First-principles data

An O atom (bonded to 1 In, 1 Ga and 1 Zn; 3.70 Å from the defect) at interstitial H (charge -1; as a hydroxyl; nearest metals Zn at 2.4 Å, Zn at 2.5 Å, In at 2.7 Å, In at 2.8 Å and Ga at 3.2 Å) in InGaZnO4 quenched into the amorphous state at 270 K ps⁻¹ was studied in HSE06 on r2SCAN geometries (remark: such values missed their lab check; a learned potential made the glass; metals trap two of the electrons, and in HSE06 such forms are almost never as stable as charge +1), where its quadrupole coupling C_Q of ¹⁷O equals 4.74 MHz.